scheelite-type lanthanum orthoarsenate / G0W0 from r2SCAN (with r2SCAN's spin-orbit coupling added) / computed least direct gap by G0W0 with spin-orbit coupling: 7.76 eV / computed excess of the least direct gap over the band gap by G0W0 with spin-orbit coupling: 0.00 eV
GeSi3 (P-4m2) / G0W0 from r2SCAN (with r2SCAN's spin-orbit coupling added) / computed least direct gap by G0W0 with spin-orbit coupling: 1.31 eV / computed excess of the least direct gap over the band gap by G0W0 with spin-orbit coupling: 0.28 eV
gallium aluminum nitride (GaAl3N4) (Pm, no. 6) / G0W0 from r2SCAN (with r2SCAN's spin-orbit coupling added) / computed least direct gap by G0W0 with spin-orbit coupling: 5.56 eV / computed excess of the least direct gap over the band gap by G0W0 with spin-orbit coupling: 0.00 eV
wurtzite aluminium nitride / G0W0 from r2SCAN / computed least direct gap by G0W0 with spin-orbit coupling: 6.40 eV / computed excess of the least direct gap over the band gap by G0W0 with spin-orbit coupling: 0.00 eV
magnesium hafnium nitride (MgHfN2) (I4_1/amd, no. 141) / G0W0 from r2SCAN (with r2SCAN's spin-orbit coupling added) / computed least direct gap by G0W0 with spin-orbit coupling: 1.88 eV / computed excess of the least direct gap over the band gap by G0W0 with spin-orbit coupling: 0.00 eV
LaGaO3 (lanthanum gallium oxide) (Pm-3m, no. 221) / G0W0 from r2SCAN (with r2SCAN's spin-orbit coupling added) / computed least direct gap by G0W0 with spin-orbit coupling: 5.34 eV / computed excess of the least direct gap over the band gap by G0W0 with spin-orbit coupling: 0.30 eV
titanium tin oxide (Ti3SnO8) (P2/m, no. 10) / G0W0 from r2SCAN (with r2SCAN's spin-orbit coupling added) / computed least direct gap by G0W0 with spin-orbit coupling: 3.56 eV / computed excess of the least direct gap over the band gap by G0W0 with spin-orbit coupling: 0.00 eV
yttrium aluminum nitride (YAl3N4) (Cm, no. 8) / G0W0 from r2SCAN (with r2SCAN's spin-orbit coupling added) / computed least direct gap by G0W0 with spin-orbit coupling: 4.69 eV / computed excess of the least direct gap over the band gap by G0W0 with spin-orbit coupling: 0.59 eV
orthorhombic lanthanum orthotantalate / G0W0 from r2SCAN (with r2SCAN's spin-orbit coupling added) / computed least direct gap by G0W0 with spin-orbit coupling: 5.60 eV / computed excess of the least direct gap over the band gap by G0W0 with spin-orbit coupling: 0.18 eV
Ag2ZnSiO4 (Pc) / G0W0 from r2SCAN (with r2SCAN's spin-orbit coupling added) / computed least direct gap by G0W0 with spin-orbit coupling: 2.70 eV / computed excess of the least direct gap over the band gap by G0W0 with spin-orbit coupling: 0.13 eV
calcium zinc oxide (Ca5ZnO6) (C2/m, no. 12) / G0W0 from r2SCAN (with r2SCAN's spin-orbit coupling added) / computed least direct gap by G0W0 with spin-orbit coupling: 5.79 eV / computed excess of the least direct gap over the band gap by G0W0 with spin-orbit coupling: 0.00 eV
zinc gallium aluminum sulfide (ZnGaAlS4) (I-4, no. 82) / G0W0 from r2SCAN (with r2SCAN's spin-orbit coupling added) / computed least direct gap by G0W0 with spin-orbit coupling: 4.55 eV / computed excess of the least direct gap over the band gap by G0W0 with spin-orbit coupling: 0.00 eV
Ge7Si9 (P1) / G0W0 from r2SCAN (with r2SCAN's spin-orbit coupling added) / computed least direct gap by G0W0 with spin-orbit coupling: 1.33 eV / computed excess of the least direct gap over the band gap by G0W0 with spin-orbit coupling: 0.17 eV
Pb2ZrTiO6 (lead zirconate titanate 50/50) (I4mm, no. 107) / G0W0 from r2SCAN (with r2SCAN's spin-orbit coupling added) / computed least direct gap by G0W0 with spin-orbit coupling: 3.53 eV / computed excess of the least direct gap over the band gap by G0W0 with spin-orbit coupling: 0.22 eV
LaSnSbO6 (P312, no. 149) / G0W0 from r2SCAN (with r2SCAN's spin-orbit coupling added) / computed least direct gap by G0W0 with spin-orbit coupling: 5.80 eV / computed excess of the least direct gap over the band gap by G0W0 with spin-orbit coupling: 0.14 eV
Ca4BiI5 (C2/m) / G0W0 from r2SCAN (with r2SCAN's spin-orbit coupling added) / computed least direct gap by G0W0 with spin-orbit coupling: 2.72 eV / computed excess of the least direct gap over the band gap by G0W0 with spin-orbit coupling: 0.06 eV
Zn4Se3S (R3m, no. 160) / G0W0 from r2SCAN (with r2SCAN's spin-orbit coupling added) / computed least direct gap by G0W0 with spin-orbit coupling: 2.73 eV / computed excess of the least direct gap over the band gap by G0W0 with spin-orbit coupling: 0.00 eV
LiAlSe2 (Pna21) / G0W0 from r2SCAN (with r2SCAN's spin-orbit coupling added) / computed least direct gap by G0W0 with spin-orbit coupling: 4.91 eV / computed excess of the least direct gap over the band gap by G0W0 with spin-orbit coupling: 0.00 eV
BaSb2O(BO3)2 (P6_3/m, no. 176) / G0W0 from r2SCAN (with r2SCAN's spin-orbit coupling added) / computed least direct gap by G0W0 with spin-orbit coupling: 4.05 eV / computed excess of the least direct gap over the band gap by G0W0 with spin-orbit coupling: 0.14 eV
Al4SiC4 (Pnma, no. 62) / G0W0 from r2SCAN / computed least direct gap by G0W0 with spin-orbit coupling: 2.36 eV / computed excess of the least direct gap over the band gap by G0W0 with spin-orbit coupling: 0.03 eV
Cd4BeTe5 (I-4) / G0W0 from r2SCAN (with r2SCAN's spin-orbit coupling added) / computed least direct gap by G0W0 with spin-orbit coupling: 1.96 eV / computed excess of the least direct gap over the band gap by G0W0 with spin-orbit coupling: 0.00 eV
Mg3Se2S (P-3m1, no. 164) / G0W0 from r2SCAN (with r2SCAN's spin-orbit coupling added) / computed least direct gap by G0W0 with spin-orbit coupling: 4.40 eV / computed excess of the least direct gap over the band gap by G0W0 with spin-orbit coupling: 0.77 eV
Nb2As4O11 (P-1, no. 2) / G0W0 from r2SCAN (with r2SCAN's spin-orbit coupling added) / computed least direct gap by G0W0 with spin-orbit coupling: 4.67 eV / computed excess of the least direct gap over the band gap by G0W0 with spin-orbit coupling: 0.00 eV
scandium indium oxide (Sc3In5O12) (Ia-3d, no. 230) / G0W0 from r2SCAN (with r2SCAN's spin-orbit coupling added) / computed least direct gap by G0W0 with spin-orbit coupling: 3.58 eV / computed excess of the least direct gap over the band gap by G0W0 with spin-orbit coupling: 0.00 eV
Al2SbAs (P-4m2, no. 115) / G0W0 from r2SCAN (with r2SCAN's spin-orbit coupling added) / computed least direct gap by G0W0 with spin-orbit coupling: 1.45 eV / computed excess of the least direct gap over the band gap by G0W0 with spin-orbit coupling: 0.00 eV
iridium antimonide (IrSb2) (P2_1/c, no. 14) / G0W0 from r2SCAN (with r2SCAN's spin-orbit coupling added) / computed least direct gap by G0W0 with spin-orbit coupling: 1.05 eV / computed excess of the least direct gap over the band gap by G0W0 with spin-orbit coupling: 0.20 eV
Ag2HgSiSe4 (I-4, no. 82) / G0W0 from r2SCAN (with r2SCAN's spin-orbit coupling added) / computed least direct gap by G0W0 with spin-orbit coupling: 1.36 eV / computed excess of the least direct gap over the band gap by G0W0 with spin-orbit coupling: 0.00 eV
M-fergusonite lutetium orthoniobate / G0W0 from r2SCAN (with r2SCAN's spin-orbit coupling added) / computed least direct gap by G0W0 with spin-orbit coupling: 5.91 eV / computed excess of the least direct gap over the band gap by G0W0 with spin-orbit coupling: 0.12 eV
AlGeP (P3m1) / G0W0 from r2SCAN (with r2SCAN's spin-orbit coupling added) / computed least direct gap by G0W0 with spin-orbit coupling: 1.86 eV / computed excess of the least direct gap over the band gap by G0W0 with spin-orbit coupling: 0.46 eV
bismuth rhodium telluride (BiRhTe) (P2_13, no. 198) / G0W0 from r2SCAN (with r2SCAN's spin-orbit coupling added) / computed least direct gap by G0W0 with spin-orbit coupling: 0.82 eV / computed excess of the least direct gap over the band gap by G0W0 with spin-orbit coupling: 0.25 eV
barium gallium aluminum oxide (BaGaAlO4) (C2, no. 5) / G0W0 from r2SCAN (with r2SCAN's spin-orbit coupling added) / computed least direct gap by G0W0 with spin-orbit coupling: 6.41 eV / computed excess of the least direct gap over the band gap by G0W0 with spin-orbit coupling: 0.00 eV
barium tungsten nitride (BaWN3) (P2_1/c, no. 14) / G0W0 from r2SCAN (with r2SCAN's spin-orbit coupling added) / computed least direct gap by G0W0 with spin-orbit coupling: 2.34 eV / computed excess of the least direct gap over the band gap by G0W0 with spin-orbit coupling: 0.05 eV